First-principles data

formula & space group & theory & density of electronic states g(E) within roughly 0.2 eV on either side of the Fermi level [states/eV per atom] \\
\hline
Ti2CoNiSi4 & Pm & AM05 & 0.425 \\